RuAl (Pm-3m), step along [1-10] on the (110) surface, unreconstructed, one layer high, from the vicinal (4 4 -1) surface with terraces 11.9 Å wide, lowest-energy edge termination in PBEsol at midway chemical potentials, whose least coordinated atom is Al with 7 neighbours, with 0.5 more Al atoms per period than the crystal and its terraces would have by DFT (PBEsol) (remark: the same calculation in r2SCAN+rVV10 missed its lab check; not converged with the slab's thickness or the k-mesh) => step-edge formation energy per repeat (Δμ at the centre of the window between the elemental limits) 159 meV, step line energy at the midpoint of the chemical potential range bounded by the pure elements 37.8 meV/Å, ledge energy per edge period in equilibrium with a pure ruthenium reservoir 466 meV, ledge energy per edge period in equilibrium with a pure aluminum reservoir -148 meV
Ir (Fm3̄m), A step (close-packed, with a square microfacet) on the (111) surface, unreconstructed, monatomic step, from vicinal (335), terrace width 8.6 Å by r2SCAN+rVV10 on rescaled PBEsol geometries (remark: this method missed its lab check) => formation energy per step-edge period 722 meV, E_step per unit length 265.4 meV/Å
Ta (Im3̄m), step along [1-10] on the (110) surface, unreconstructed, monatomic step, from vicinal (7 7 2̄), terrace width 11.5 Å by DFT (PBEsol) (remark: the same calculation in r2SCAN+rVV10 missed its lab check) => formation energy per step-edge period 916 meV, E_step per unit length 197.3 meV/Å
NiAl intermetallic (Pm3̄m), step along [1-10] on the (110) surface, one-layer step without reconstruction, taken from a (5 5 1̄) vicinal with 14.3 Å terraces, most stable PBEsol edge at the centre of the chemical potential window, lowest coordination at Al (CN 7), 0.5 more Al per period along the step than bulk and terraces account for by LDA on rescaled PBEsol geometries (remark: the same calculation in r2SCAN+rVV10 missed its lab check) => step-edge formation energy per repeat (Δμ at the centre of the window between the elemental limits) 439 meV, step line energy at the midpoint of the chemical potential range bounded by the pure elements 109.4 meV/Å, ledge energy per edge period in equilibrium with a pure nickel reservoir 794 meV, ledge energy per edge period in equilibrium with a pure aluminum reservoir 84 meV
Mo (Im3̄m), step along [010] on the (100) surface, unreconstructed, monatomic step, from vicinal (701), terrace width 10.9 Å by r2SCAN+rVV10 on rescaled PBEsol geometries (remark: this method missed its lab check; not converged with the slab's thickness or the k-mesh) => formation energy per step-edge period 14 meV, E_step per unit length 4.6 meV/Å
Ru (P6₃/mmc), step along [-12-10] on the (10-10) surface, vicinal surface: (303̄1), unreconstructed, step height: one layer, terrace width: 12.7 Å, terrace termination: short d_12, edge termination: lowest PBEsol energy, min. CN: 8 (Ru) by LDA on rescaled PBEsol geometries (remark: the same calculation in r2SCAN+rVV10 missed its lab check) => formation energy per step-edge period 282 meV, E_step per unit length 105.4 meV/Å
Rh (Fm3̄m), step along [011] on the (100) surface, unreconstructed, monatomic step, from vicinal (7 1̄ 1), terrace width 9.3 Å by RPBE on rescaled PBEsol geometries (remark: the same calculation in r2SCAN+rVV10 missed its lab check) => formation energy per step-edge period 161 meV, E_step per unit length 59.3 meV/Å
CoSi2, B step (close-packed, with a triangular microfacet) on the (111) surface, fluorite structure, unreconstructed, terrace ending in a whole Si-Co-Si layer, one layer high, from the vicinal (221) surface with terraces 10.8 Å wide, third lowest-energy edge termination in PBEsol at midway chemical potentials, whose least coordinated atom is Co with 4 neighbours, with 1 fewer Si atom per period than the crystal and its terraces would have by r2SCAN+rVV10 on rescaled PBEsol geometries (remark: this method missed its lab check; run without spin, though a magnetic state lies lower) => step-edge formation energy per repeat (Δμ at the centre of the window between the elemental limits) 1564 meV, step line energy at the midpoint of the chemical potential range bounded by the pure elements 416.7 meV/Å, ledge energy per edge period in equilibrium with a pure cobalt reservoir 1239 meV, ledge energy per edge period in equilibrium with a pure silicon reservoir 1888 meV
Cu (Fm-3m), step along [1-10] on the (110) surface, unreconstructed, one layer high, from the vicinal (3 3 -1) surface with terraces 5.3 Å wide by DFT (PBEsol) (remark: the same calculation in r2SCAN+rVV10 missed its lab check) => formation energy per step-edge period 13 meV, E_step per unit length 5.0 meV/Å
NiSi2, open step along [11-2] on the (111) surface, fluorite structure, unreconstructed, terrace ending in a whole Si-Ni-Si layer, one layer high, from the vicinal (021) surface with terraces 3.8 Å wide, second lowest-energy edge termination in PBEsol at midway chemical potentials, whose least coordinated atom is Ni with 4 neighbours, with 1 fewer Si atom per period than the crystal and its terraces would have by LDA on rescaled PBEsol geometries (remark: the same calculation in r2SCAN+rVV10 missed its lab check) => step-edge formation energy per repeat (Δμ at the centre of the window between the elemental limits) 1328 meV, step line energy at the midpoint of the chemical potential range bounded by the pure elements 202.2 meV/Å, ledge energy per edge period in equilibrium with a pure nickel reservoir 983 meV, ledge energy per edge period in equilibrium with a pure silicon reservoir 1673 meV
Al3Sc, open step along [11-2] on the (111) surface, L12 structure, unreconstructed, one layer high, from the vicinal (132) surface with terraces 5.8 Å wide, lowest-energy edge termination in PBEsol at midway chemical potentials, whose least coordinated atom is Sc with 6 neighbours, with 0.33 more Sc atoms per period than the crystal and its terraces would have by DFT (PBEsol) (remark: the same calculation in r2SCAN+rVV10 missed its lab check) => step-edge formation energy per repeat (Δμ at the centre of the window between the elemental limits) 1304 meV, step line energy at the midpoint of the chemical potential range bounded by the pure elements 130.7 meV/Å, ledge energy per edge period in equilibrium with a pure aluminum reservoir 1618 meV, ledge energy per edge period in equilibrium with a pure scandium reservoir 991 meV
Al (Fm-3m), step along [011] on the (100) surface, unreconstructed, one layer high, from the vicinal (5 -1 1) surface with terraces 7.1 Å wide by RPBE on rescaled PBEsol geometries (remark: the same calculation in r2SCAN+rVV10 missed its lab check) => formation energy per step-edge period 85 meV, E_step per unit length 29.6 meV/Å
Nb (Im3̄m), step along [1-11] on the (110) surface, unreconstructed, monatomic step, from vicinal (6 5 1̄), terrace width 14.8 Å by LDA on rescaled PBEsol geometries (remark: the same calculation in r2SCAN+rVV10 missed its lab check) => formation energy per step-edge period 441 meV, E_step per unit length 156.0 meV/Å
WSi₂ (tungsten silicide), step along [001] on the (110) surface, C11b structure, unreconstructed, one layer high, from the vicinal (210) surface with terraces 6.8 Å wide by RPBE on rescaled PBEsol geometries (remark: the same calculation in r2SCAN+rVV10 missed its lab check) => formation energy per step-edge period 897 meV, E_step per unit length 113.6 meV/Å
MoSi2, step along [1-11] on the (110) surface, C11b structure, unreconstructed, one layer high, from the vicinal (4 3 -1) surface with terraces 13.7 Å wide, second lowest-energy edge termination in PBEsol at midway chemical potentials, whose least coordinated atom is Si with 5 neighbours, with 1 more Si atom per period than the crystal and its terraces would have by DFT (PBEsol) (remark: the same calculation in r2SCAN+rVV10 missed its lab check) => step-edge formation energy per repeat (Δμ at the centre of the window between the elemental limits) 759 meV, step line energy at the midpoint of the chemical potential range bounded by the pure elements 168.1 meV/Å, ledge energy per edge period in equilibrium with a pure molybdenum reservoir 1211 meV, ledge energy per edge period in equilibrium with a pure silicon reservoir 307 meV
TiN (titanium nitride) (Fm3̄m), step along [011] on the (100) surface, one-layer step without reconstruction, taken from a (7 1̄ 1) vicinal with 10.4 Å terraces, most stable PBEsol edge at the centre of the chemical potential window, lowest coordination at N (CN 3), 0.5 more N per period along the step than bulk and terraces account for by RPBE on rescaled PBEsol geometries (remark: the same calculation in r2SCAN+rVV10 missed its lab check) => step-edge formation energy per repeat (Δμ at the centre of the window between the elemental limits) 844 meV, step line energy at the midpoint of the chemical potential range bounded by the pure elements 279.0 meV/Å, ledge energy per edge period in equilibrium with a pure titanium reservoir 1612 meV, ledge energy per edge period in equilibrium with a pure nitrogen reservoir 77 meV